Computed values

formula & functional & remark & energy of reaction with all species adsorbed separately [eV] \\
\hline
the reaction AlH(Cp)* → Al(Cp)* + H* on Al-terminated Al3Ti(110) & RPBE//rev-vdW-DF2 & this method puts whole depositions too far uphill & -0.05 \\